DFT results

wurtzite AlN [P63mc], Hf on Al's site, charge +1, atom: Al with 4 N at 1.88 to 1.96 Å, 4.9 Å from the defect | r²SCAN ΔSCF (remark: such values missed their lab check, which had only other elements) | binding-energy shift of the Al 2p photoemission peak from its position in the defect-free material 0.57 eV | initial-state term of ΔE$_B$(Al 2p) (defective minus perfect crystal) 0.60 eV | final-state relaxation contribution to the Al 2p BE shift from the perfect-lattice value -0.03 eV
P-4m2 Si$_3$Ge with 7.5×10²⁰ Te atoms/cm³ occupying 2.08% of the Si positions, ordered alloy, periodic array of neutral dopants, site beside 2 Si and 2 Ge, at the undoped r2SCAN lattice, site symmetry mm2, no spin-orbit coupling | r2SCAN (remark: the same calculation in HSE06 missed its lab check; another form is close in energy, and other methods may prefer it) | optical mass m$_{opt}$ of the unperturbed host bands filled to the same electron concentration 0.461 m_0 | unscreened free-carrier plasma energy from rigid filling of the undoped host's conduction bands to the same electron concentration 2.12 eV
N on O's site in amorphous In-Ga-Zn oxide (In:Ga:Zn = 2:1:2), at an O site originally bonded to Zn at 1.97 Å, In at 2.04 Å, In at 2.09 Å | r2SCAN (remark: a learned potential made the glass; not checked against measurements, and a related check on crystals missed; the RPA puts such levels lower in energy; one site in one model; in a larger cell the conduction band may take its electrons) | charge-state transition level (-/+) under the CBM 0.22 eV
oxygen vacancy with incorporated hydrogen near the interface of amorphous SiO$_2$ on amorphous InGaZnO$_4$, model 2, z = 3.4 Å into amorphous InGaZnO$_4$, with z = 0 at interface 2 | r2SCAN (remark: one site in one model; the passivant doesn't stay bonded at the defect; includes a wider rearrangement of the stack; not checked against measurements) | H binding energy relative to interstitial H 5.0 Å into a-InGaZnO$_4$, positive if bound, E$_F$ at the CBM of a-InGaZnO$_4$ 0.52 eV
amorphous In-Ga-Zn oxide (In:Ga:Zn = 1:3:2), Zn atom (bonded to 4 O; 3.90 Å from the defect) at an O vacancy (charge +2; the missing O was bonded to 1 In, 1 Ga and 2 Zn; nearest metals In at 2.4 Å, Zn at 2.5 Å, Zn at 2.8 Å, Ga at 3.0 Å and Ga at 3.3 Å) | r2SCAN (remark: such values missed their lab check; a learned potential made the glass) | ⁶⁷Zn C_Q 22.7 MHz | quadrupolar asymmetry parameter η$_Q$ 0.29
F substituting for P in free-standing puckered monolayer black phosphorus | dielectric-dependent range-separated hybrid r²SCAN (remark: such values missed their lab check) | acceptor ionization energy (-/0) 1.84 eV | charge-state transition level (-/0) under the CBM 0.31 eV | absolute (0/-1) transition level (vacuum level = 0) -3.92 eV
amorphous gallium zinc oxide with an atomic Ga:Zn ratio of 1:5, O atom (neighbours Zn at 1.94 Å (which has 3 O), Zn at 1.96 Å (4 O), Zn at 1.97 Å (4 O), Zn at 2.06 Å (4 O); 3.21 Å from the defect) at an O vacancy (charge +1; the missing O was bonded to 4 Zn; nearest metals Zn at 1.8 Å, Zn at 2.0 Å, Zn at 2.2 Å, Zn at 2.7 Å and Zn at 3.6 Å) | r2SCAN (remark: a learned potential made the glass; this form is never the stable one in HSE06) | s-like net spin within the atom's PAW radius 0.004 electrons | p spin population ρ$_p$ inside the atom's PAW sphere 0.046 electrons
otherwise H-covered Si(001)-2×1, band of the bend of CH bonded to C and Si (the 2nd highest in wavenumber of 3 such; one mode per cell) at the reacting site after the step C2H2(g) → C2H2* (at the two atoms of one dimer (bare Si and bare Si)), 2.4 nm² cell | r²SCAN+rVV10 (remark: not checked against measurements; this method's intensities are noisy on Si and Ge, and weak ones by twofold or more; the product may have lower forms) | infrared intensity I$_⊥$ (per cell, field perpendicular to the surface plane) 1.1 km/mol
Gd,Ge-codoped t-Hf$_{0.5}$Zr$_{0.5}$O$_2$ (P42/nmc) with 6.25% Gd and 3.12% Ge on the cation sublattice and 1.56% of O sites vacant for charge compensation, zero pressure, one Zr$_{15}$Hf$_{14}$Gd$_2$GeO$_{63}$ SQS | HSE06 on r²SCAN+rVV10 geometries (remark: not checked against measurements; 4f levels left out) | offset of the highest occupied level from that of the polar Pca2_1 phase, aligned at the anions -0.16 eV | CBM position referenced to the CBM of the polar Pca21 phase, using anion alignment 0.42 eV
an O vacancy holding one H in amorphous Ga-Zn oxide (Ga:Zn = 2:1), charge +1, with H bonded to Ga at 1.68 Å, Zn at 1.71 Å, and 2.60 Å from the nearest O | r2SCAN (remark: a learned potential made the glass; this method's wavenumbers just missed their lab check) | largest harmonic wavenumber of the hydrogen vibrations 1583 cm^-1 | H Bader charge -0.43 e
gas-phase ion-pair formation e⁻ + SeH(NMe2) → SeH⁻ + NMe2⁺ + e⁻ | ωB97M-V//ωB97X-D3(BJ) (remark: not checked against measurements; a ground state's spin is unsure; the ion is taken intact, though it has a lower isomer) | thermochemical reaction threshold ΔE(0 K) 8.72 eV
production of NH$_2$⁻ plus SiCl$_2$(NH$_2$) by dissociative attachment of a free electron to vapor-phase SiCl$_2$(NH$_2$)$_2$ | CCSD(T)//ωB97X-D3(BJ) (remark: not checked against measurements) | thermochemical reaction threshold ΔE(0 K) 4.06 eV
initially bare Al(111), after adsorbing 1.2 Cl per nm², removal of one surface atom as AlCl(g), 0.83 nm² cell | r²SCAN+rVV10 (remark: not checked against measurements; an upper bound) | minimum removal energy over the sites sampled, any ligands coming from the surface 2.70 eV
IrSi [Pnma, No. 62], substrate-free layer, 0.63 nm thick, parallel to the (001) plane, atomic layers: 8, termination: Si on Ir (both surfaces), as-cut outer layer spacing: 0.89 Å | PBEsol + non-self-consistent spin-orbit coupling on rescaled r²SCAN geometries | density of states at the Fermi level 0.413 states/(eV atom)
RuAl(110) + 4.0 Cl/nm² (adsorbed on the bare surface), 1.00 nm² surface cell | r²SCAN+rVV10 (remark: from a provisional projection; r2SCAN+rVV10's magnetism here may be an artefact) | pre-modification mean ICOHP of the back bonds to Ru that survive, at surface Al that becomes bonded to 1 added Cl -1.89 eV | average Al-Ru back-bond ICOHP after surface modification (unbroken bonds, surface Al with 1 added Cl) -1.72 eV
H-terminated Ge(100)-(2×1) (one H per dimer atom), band of the umbrella of CH3 bonded to C (mixed with the wag of CH2 bonded to C and N; 3 modes per cell) at the reacting site after the step Ge-H* + Hf(NEtMe)4 → Ge-Hf(NEtMe)3* + HNEtMe, cell area 1.3 nm² | rev-vdW-DF2 (remark: the product may have lower forms) | intensity-weighted average harmonic wavenumber 1357 cm^-1
amorphous phase of In-Ga-Zn-O with 3:1:1 cation stoichiometry, In atom (bonded to 6 O; 2.67 Å from the defect) at interstitial H (charge -1; as a hydroxyl; nearest metals In at 2.7 Å, In at 2.8 Å, In at 2.9 Å, Ga at 2.9 Å and Zn at 3.1 Å) | r2SCAN (remark: such values missed their lab check, which had only other elements; a learned potential made the glass; it may ionize in a larger cell; metals trap two of the electrons, and in HSE06 such forms are almost never as stable as charge +1; includes a lasting rearrangement of the glass) | ¹¹⁵In C_Q 245 MHz | quadrupolar asymmetry parameter η$_Q$ 0.20
PdBa$_2$ [Pnma, No. 62], r2SCAN cell and atomic positions, with c > a > b | HSE06 + Boltzmann transport with a constant mean free path (remark: the same calculation in r2SCAN missed its lab check; so anisotropic that a polycrystal's value can lie far from the mean) | ordinary Hall effect (OHE) coefficient in a weak a-axis magnetic field at 295 K (negative for electrons) 10.9 ×10⁻¹⁰ m³/C | ordinary Hall coefficient for B ∥ b and ω$_{cτ}$ ≪ 1 at 295 K (R$_H$ < 0 for electrons) 10.7 ×10⁻¹⁰ m³/C | low-field ordinary Hall coeff. (295 K, B ∥ c, n-type negative) 3.18 ×10⁻¹⁰ m³/C | directional mean of the ordinary Hall coefficient for ω$_{cτ}$ ≪ 1 at 295 K (R$_H$ < 0 for electrons) 8.26 ×10⁻¹⁰ m³/C
gas-phase dissociative ionization e⁻ + MoCp2(OMe)2 → MoCp2(OMe)⁺ + OCH3 + 2 e⁻ | r²SCAN-D4//ωB97X-D3(BJ) (remark: not checked against measurements) | thermochemical reaction threshold ΔE(0 K) 7.86 eV
amorphous In-Ga-Zn oxide (In:Ga:Zn = 1:3:6), Ga atom (bonded to 4 O; 2.40 Å from the defect) at interstitial H (charge -1; as H on metal; nearest metals Zn at 1.6 Å, Ga at 2.4 Å, Zn at 2.8 Å, Zn at 2.9 Å and Zn at 3.0 Å) | r2SCAN (remark: such values missed their lab check; a learned potential made the glass; usually not the lowest form at this charge; the sign means little, as η is near 1) | ⁷¹Ga NMR quadrupolar coupling parameter C_Q -17.8 MHz | quadrupolar asymmetry parameter η$_Q$ 0.91
Nb$_2$N [P$\bar{3}$1m, No. 162], Mo diffusion via vacancies, substituting for Nb, as a complex with a vacant Nb site | r2SCAN (remark: this method missed its lab check; a lower path may be missing) | activation energy of diffusion at a fixed vacancy concentration 3.04 eV
the gas-phase dissociative ionization e⁻ + SOBr → SBr + O⁺ + 2 e⁻ | CCSD(T)//ωB97X-D3(BJ) (remark: not checked against measurements) | thermochemical reaction threshold ΔE(0 K) 18.07 eV
tetragonal rutile SnO$_2$, P-on-Sn substitution, defect charge +1, conc. 1E20 cm-3, w/o free-carrier scattering, directional avg. | PBEsol (partly with r²SCAN force constants) + T-matrix and Boltzmann transport (remark: the same calculation in r2SCAN missed its lab check on dopants that give free carriers; the defect's scattering is probably a little low) | κ$_L$ (300 K, boundary MFP 20 nm) 9.00 W/mK | κ$_L$ (300 K, boundary MFP 100 nm) 15.7 W/mK | κ$_L$ (300 K, boundary MFP 1000 nm) 23.7 W/mK
interstitial H in amorphous InGaZnO4 of low density (5.24 g/cm³) | r2SCAN (remark: a learned potential made the glass; not checked against measurements; the RPA puts such levels lower in energy; some of its traps are shallow in r2SCAN, and may ionise in a larger cell) | standard deviation over samples of the +1/-1 transition level, between each charge's most stable site 0.15 eV
L10 InMg, r2SCAN lattice parameters and atomic positions | PBEsol | (ρ₀λ)_a, constant mean free path 7.46 ×10⁻¹⁶ Ω m² | resistivity–mean free path product for transport along c, constant-λ approximation 8.53 ×10⁻¹⁶ Ω m² | resistivity × mean free path (constant MFP, based on direction-averaged conductivity) 7.78 ×10⁻¹⁶ Ω m²
(CH$_3$)$_3$CNH$_2$ adsorbed on Mo(110) already carrying 3.6 PF$_3$ adsorbates per square nanometre, surface cell area 1.12 nm² | rev-vdW-DF2 | net atoms-in-molecules (AIM) charge of the adsorbate 0.14 e | ΔWF on adsorption -0.63 eV | highest unscaled harmonic adsorbate frequency ω$_{max}$ 3369 cm^-1
the gas-phase dissociative electron attachment e⁻ + WO2F → WOF + O⁻ | B2GP-PLYP-D3(BJ)//ωB97X-D3(BJ) (remark: not checked against measurements) | thermochemical reaction threshold ΔE(0 K) 5.95 eV
one K atom on free-standing monolayer 1H-WS2 with a vacancy of one W and three of its S neighbours (cut from the upper face) | HSE06+rVV10 on r²SCAN+rVV10 geometries (remark: not checked against measurements) | permeation barrier through the sheet from the upper side, relative to the adsorption site where the atom lands 3.34 eV | E$_b$(bottom→top) through the sheet, referenced to the landing site 3.32 eV
hydrogenated amorphous silicon carbide (SiC:H) with 42% H (modelled as Si40C44H60), reaction Si-H + H2O → Si-OH + H2 of one molecule with one Si-H bond, lowest found in a search over such bonds | PBE0-D3(BJ) on r²SCAN+rVV10 geometries (remark: barely checked against measurements; the glass is a bond-switching model; probably about 0.2 eV too low, to judge by coupled cluster on molecules) | transition-state energy relative to the gas-phase molecule and pristine glass 1.29 eV
CoI$_2$(ads) on Co(0001) | optB88-vdW//rev-vdW-DF2 (remark: the same calculation in rev-vdW-DF2 missed its lab check on binding energies) | harmonic ΔG$_{ads}$ at 200 °C, 10 Pa -2.71 eV | harmonic ΔG$_{ads}$ at 300 °C, 10 Pa -2.44 eV | harmonic ΔG$_{ads}$ at 400 °C, 10 Pa -2.17 eV
amorphous In-Ga-Zn oxide (In:Ga:Zn = 1:4:1), O atom (bonded to 1 In and 3 Ga; to 1 In and 2 Ga without the defect; 2.43 Å from the defect) at an O vacancy holding one H (charge +1; as H on metal; the missing O was bonded to 3 Ga; nearest metals Ga at 1.8 Å, Ga at 2.0 Å, Ga at 2.2 Å, Ga at 3.1 Å and Zn at 3.1 Å) | r2SCAN (remark: such values missed their lab check; a learned potential made the glass) | ¹⁷O quadrupolar coupling constant C_Q 2.79 MHz | quadrupolar asymmetry parameter η$_Q$ 0.19
cubic Laves phase Ni$_2$Y | r2SCAN | a-axis length 7.122 Å; vs measured: a = 7.181 Å (Laves phase, X-ray powder diffraction)